* OH-terminated amorphous SiO2 (4.1 OH nm⁻²), reaction O-H* + Ta(NtBu)(NMe2)3 → O-Ta(NtBu)(NMe2)2* + HNMe2 (Ta(NtBu)(NMe2)3 = (tert-butylimido)tris(dimethylamido)tantalum), 1.45 nm² cell, gas at 10 Pa: transition-state theory on r2SCAN+rVV10 (remark: this method missed its lab check on sticking probabilities; a lower path may exist; one patch of a glass that a learned potential made; the saddle may be that of another motion; the slab has a lower form) Arrhenius activation energy of the reaction from the adsorbed state at 250 °C 0.24 eV, log10 of the first-order pre-exponential factor for reaction of the adsorbed species in s⁻¹ at 250 °C 12.2, log10 of the first-order rate constant for reaction of the adsorbed species, in s⁻¹, at 250 °C 9.8, decadic logarithm of the reverse reaction rate constant, k in s⁻¹, at 250 °C 4.8, log10 of the reaction probability at 250 °C 0.0